InGa2Al2Sb5 (space group R3m), (11-20) surface, 6.7 Å film; DFT (LDA) (remark: doubtful: it includes the strain energy of another functional's geometry); E_surf 0.63 J/m2
trigonal In3Al3P2Sb4 (space group P3m1, trigonal); DFT-PBE; bulk modulus 48 GPa
tetragonal Cu4TiP2As2 (space group P4/mmm, tetragonal), neutral Ti vacancy, periodic cell with 36 atoms; DFT-PBEsol; density of states within about 0.4 eV of the Fermi energy 0.396 states/eV per atom
(11-20)-oriented rhombohedral CdSnSb2 surface (space group R3m, rhombohedral), 4.7 Å slab; DFT (LDA); ionization potential 5.00 eV